Calculated properties

Cu4Ge2SeSTe4 (Cm) / PBEsol+D3(BJ) (remark: doubtful: it includes the strain energy of another functional's geometry) / ΔE_mix vs. Imm2 Cu₂GeSeTe₂ and Imm2 Cu₂GeSTe₂ 1.243 meV atom⁻¹